Computed values

Task: estimate the DFT-PBE result for a manganese metal(1 1 0) slab in Fm$\bar{3}$m (slab thickness = 8.7 Å) (remark: doubtful).
Answer: mean distance to the nearest neighbour 2.318 Å, distance between the film's outermost nuclei 7.070 Å and shortest distance between two atoms 2.254 Å

Task: estimate the DFT-PBEsol result for a Hg$_{2}$Zn$_{3}$S$_{4}$Se(11$\bar{2}$0) slab in R3m (slab thickness = 7.9 Å).
Answer: mean distance to the nearest neighbour 2.328 Å, distance between the film's outermost nuclei 6.757 Å and shortest distance between two atoms 2.233 Å

Q: What does DFT-PBE give for a Sn$_{2}$Ge$_{2}$SeTe$_{3}$(0 1 0) slab in Cm (slab thickness = 4.3 Å)?
A: The mean distance to the nearest neighbour is 2.768 Å, the distance between the film's outermost nuclei is 2.336 Å and the shortest distance between two atoms is 2.592 Å.

Task: estimate the DFT-PBEsol result for an AlB2-type scandium diboride(11$\bar{2}$0) slab in P6/mmm (slab thickness = 7.8 Å).
Answer: mean distance to the nearest neighbour 1.960 Å, distance between the film's outermost nuclei 6.404 Å and shortest distance between two atoms 1.624 Å

Task: estimate the DFT-PBEsol result for the (110) surface of Ti in Fm-3m (14.3 Å film).
Answer: mean distance to the nearest neighbour 2.791 Å, distance between the film's outermost nuclei 12.65 Å and shortest distance between two atoms 2.730 Å

Q: What does DFT-PBEsol give for a (100) film of ZrTiSi2 (about 7 Å thick (on the ordered crystal's own axes), with Hf for the outermost Ti)?
A: The mean distance to the nearest neighbour is 2.509 Å, the height between the outermost atoms is 5.748 Å and the distance from a replaced site to the nearest atom of the rest of the film is 2.591 Å.

Q: What does DFT-PBE give for a 2D sheet of BiSc$_{3}$Se$_{2}$TeS$_{3}$?
A: The mean distance to the nearest neighbour is 2.633 Å, the height between the outermost atoms is 6.487 Å, the lattice constant a is 3.921 Å, the lattice constant b is 6.830 Å, the mean distance from Te to its 3 nearest neighbours is 2.902 Å and the mean distance from S to its 3 nearest neighbours is 2.556 Å.

Task: estimate the DFT-PBE result for a TiTaSi$_{2}$(1 0 0) slab in Immm (slab thickness = 7.1 Å).
Answer: mean distance to the nearest neighbour 2.573 Å, distance between the film's outermost nuclei 5.446 Å and shortest distance between two atoms 2.536 Å

Task: estimate the DFT (LDA) result for the (1 1 0) facet of anatase (titania) (slab thickness = 5.3 Å).
Answer: mean distance to the nearest neighbour 1.803 Å, distance between the film's outermost nuclei 4.317 Å and shortest distance between two atoms 1.778 Å

Task: estimate the DFT-r2SCAN result for a 2D sheet of Zr$_{2}$Pt$_{2}$SeS$_{7}$.
Answer: mean distance to the nearest neighbour 2.437 Å, height between the outermost atoms 3.130 Å, lattice constant a 7.250 Å, lattice constant b 12.02 Å, mean distance from Pt to its 6 nearest neighbours 2.447 Å and mean distance from Zr to its 6 nearest neighbours 2.578 Å

Task: estimate the DFT-PBE result for an orthorhombic dicalcium stannide(0 0 1) slab (slab thickness = 19.2 Å).
Answer: mean distance to the nearest neighbour 3.218 Å, distance between the film's outermost nuclei 18.19 Å and shortest distance between two atoms 3.098 Å

Task: estimate the DFT-PBEsol result for a gallium(III) antimonide(1 0 0) slab in I$\bar{4}$m2 (slab thickness = 8.2 Å).
Answer: mean distance to the nearest neighbour 2.807 Å, distance between the film's outermost nuclei 5.809 Å and shortest distance between two atoms 2.774 Å

Task: estimate the rVV10 result for a 2D sheet of rhombohedral graphite (carbon) in R$\bar{3}$m (4L).
Answer: mean distance to the nearest neighbour 1.426 Å, height between the outermost atoms 10.14 Å and mean spacing of the layers 3.381 Å

Q: What does PBE+D3(BJ) give for a sheet of InGaSeTe in R3m (2 layers)?
A: The mean distance to the nearest neighbour is 2.635 Å, the height between the outermost atoms is 13.54 Å and the mean spacing of the layers is 8.305 Å.

Task: estimate the DFT-PBE result for a Pb$_{6}$S$_{3}$SeTe$_{2}$(1 1 0) slab in P2/m (slab thickness = 3.8 Å).
Answer: mean distance to the nearest neighbour 2.767 Å, distance between the film's outermost nuclei 2.933 Å and shortest distance between two atoms 2.572 Å

Q: What does DFT-PBEsol give for an epsilon-tantalum mononitride(10$\bar{1}$0) slab in P$\bar{6}$2m (slab thickness = 6.0 Å)?
A: The mean distance to the nearest neighbour is 1.973 Å, the distance between the film's outermost nuclei is 4.517 Å and the shortest distance between two atoms is 1.917 Å.

Task: estimate the r2SCAN+D3(BJ) result for a sheet of B4N3P in R-3m (3 layers).
Answer: mean distance to the nearest neighbour 1.509 Å, height between the outermost atoms 9.019 Å and mean spacing of the layers 3.908 Å

Task: estimate the DFT-PBEsol result for the (10-10) surface of alpha-NaS in P-62m (11.0 Å film).
Answer: mean distance to the nearest neighbour 2.451 Å, distance between the film's outermost nuclei 8.787 Å and shortest distance between two atoms 2.126 Å

Q: What does DFT-PBE give for a Ti$_{2}$Pd$_{3}$(0 0 1) slab in Cmcm (slab thickness = 6.9 Å)?
A: The mean distance to the nearest neighbour is 2.598 Å, the distance between the film's outermost nuclei is 4.572 Å and the shortest distance between two atoms is 2.572 Å.

Task: estimate the DFT-PBEsol result for a rocksalt muriate of potash(0 0 1) slab (slab thickness = 15.6 Å).
Answer: mean distance to the nearest neighbour 3.103 Å, distance between the film's outermost nuclei 12.50 Å and shortest distance between two atoms 3.089 Å

Task: estimate the DFT-PBEsol result for the (10-10) surface of In6P3SbAs2 in P31m (6.4 Å film).
Answer: mean distance to the nearest neighbour 2.564 Å, distance between the film's outermost nuclei 4.846 Å and shortest distance between two atoms 2.497 Å

Task: estimate the DFT-PBEsol result for the (110) surface of HfNiSi in F-43m (8.1 Å film).
Answer: mean distance to the nearest neighbour 2.383 Å, distance between the film's outermost nuclei 6.159 Å and shortest distance between two atoms 2.321 Å

Task: estimate the DFT-r2SCAN result for a rhombohedral indium sesquioxide(0001) slab (slab thickness = 9.7 Å).
Answer: mean distance to the nearest neighbour 2.081 Å, distance between the film's outermost nuclei 7.541 Å and shortest distance between two atoms 1.991 Å

Task: estimate the DFT-PBE result for the (110) surface of Mg2AgZn in Fm-3m (14.1 Å film).
Answer: mean distance to the nearest neighbour 2.862 Å, distance between the film's outermost nuclei 12.05 Å and shortest distance between two atoms 2.840 Å